Simulation summary

Q: What does r²SCAN+rVV10 give for Rb$_{3}$Tl$_{3}$AgCl$_{8}$ (space group C2/m)?
A: The density of states effective mass for electrons is 10 m0, the N$_{c}$ at room temperature is 8.5e+20 per cm³, the energy of the next same-spin conduction band above the lowest conduction band is 3.64 eV, the hole effective mass is 4.4 m0, the density of states effective mass of holes is 3.9 m0 and the effective valence band density of states (300 K) is 1.9e+20 per cm³.

Q: What does r²SCAN+SOC give for Sr$_{4}$SbNTe (space group Cmcm)?
A: The valence-band spin splitting is 0.00 meV, the valence-band spin-splitting constant is 0.00 eV Å, the conduction band spin-splitting energy is 0.00 meV and the linear spin-splitting coefficient of the conduction band is 0.00 eV Å.

Q: What does r²SCAN+SOC give for K$_{4}$HgBi$_{2}$ (space group R$\bar{3}$m)?
A: The valence-band spin splitting is 0.00 meV, the valence-band spin-splitting constant is 0.00 eV Å, the conduction band spin-splitting energy is 0.00 meV and the linear spin-splitting coefficient of the conduction band is 0.00 eV Å.

Q: What does r²SCAN+U give for InCrTeO$_{6}$ (space group P$\bar{3}$1c)?
A: The 5s-projected electron count per In site in the occupied bands is 0.5, the occupied In 5s band center relative to the valence band maximum is -6.18 eV, the 5p-projected electron count per In site in the occupied bands is 0.7, the occupied In 5p band center relative to the valence band maximum is -4.69 eV, the 3d-projected electron count per Cr site in the occupied bands is 4.1 and the occupied Cr 3d band center relative to the valence band maximum is -2.08 eV.

Task: estimate the r²SCAN+U+rVV10 shifted to the HSE06 gap result for TlFe$_{2}$SnCl$_{8}$ (space group P1).
Answer: refractive index (589 nm, 58° from c) 1.97, refractive index (589 nm, 42° from c) 2.00 and index of refraction at 589 nm along a principal axis tilted 19° from a 2.04

Task: estimate the r²SCAN+rVV10 result for SrPdBi$_{2}$ (space group Cmcm).
Answer: real relative permittivity (n² − k²) at 633 nm -2.5 and imaginary part of the dielectric constant at a wavelength of 633 nm 12

Task: estimate the r2SCAN result for Sc$_{3}$AuAl$_{3}$Sn$_{2}$ (space group P$\bar{6}$2m).
Answer: V$_{zz}$(Sc) -0.12 ×10²¹ V/m², η$_{Q}$(Sc) 0.84, magnitude of the Sc quadrupole coupling constant 0.654 MHz, highest-frequency Sc NQR line 0.130 MHz, V$_{zz}$(Al) -0.84 ×10²¹ V/m² and η$_{Q}$(Al) 0.76

Q: What does GW (G0W0@r²SCAN) give for Na3AlH6 (space group P21/c)?
A: The theoretical E$_{g}$ is 5.8 eV.

Q: What does r2SCAN give for YAgAl$_{3}$ (space group I4mm)?
A: The formation energy per atom is -0.4 eV/atom.

Q: What does r2SCAN give for BaLaPt$_{2}$Zn$_{2}$ (space group P$\bar{3}$m1)?
A: The magnitude of the La quadrupole coupling constant is 3.29 MHz, the highest-frequency La NQR line is 0.705 MHz, the V$_{zz}$(Zn) is 9.27 ×10²¹ V/m², the η$_{Q}$(Zn) is 0.00, the magnitude of the Zn quadrupole coupling constant is 27.3 MHz and the highest-frequency Zn NQR line is 8.20 MHz.

Q: What does r2SCAN give for In$_{11}$Sb$_{3}$O$_{24}$ (space group P1)?
A: The a-axis hole mass m$_{h}$,a is 3.8 m0 and the m$_{h}$* (22° from b) is 25 m0.

Task: estimate the r2SCAN result for Y$_{2}$Pd$_{4}$ZnGe$_{3}$ (space group P$\bar{4}$m2).
Answer: G-modulus 33.6 GPa, Young's modulus of elasticity 92.6 GPa, Poisson coefficient 0.38, mass density 8.11 g cm⁻³, bulk modulus B 125 GPa and Ranganathan–Ostoja-Starzewski anisotropy index 0.45

Q: What does r2SCAN give for Sc$_{3}$TiRu$_{4}$ (space group P4/mmm)?
A: The formation energy per atom is -0.6 eV/atom.

Task: estimate the r2SCAN result for ordered CoAs$_{0.5}$P$_{0.5}$ (space group Pmc2$_{1}$).
Answer: Co–P nearest-neighbor distance 2.17 Å and Co–As nearest-neighbor distance 2.29 Å

Q: What does r2SCAN give for La2CoGe3 (space group P6/mmm)?
A: The PDOS(E$_{F}$) of lanthanum 5d orbitals per eV per atom of La is 0.58, the PDOS(E$_{F}$) of lanthanum 4f orbitals per eV per atom of La is 0.056, the PDOS(E$_{F}$) of cobalt 3d orbitals per eV per atom of Co is 0.97, the PDOS(E$_{F}$) of germanium 4s orbitals per eV per atom of Ge is 0.008 and the PDOS(E$_{F}$) of germanium 4p orbitals per eV per atom of Ge is 0.11.

Q: What does r2SCAN give for TiCuAl (space group Cmcm)?
A: The reflectance at 450 nm is 50 %, the reflectance at 550 nm is 50 %, the reflectance at 633 nm is 53 % and the reflectance at 650 nm is 54 %.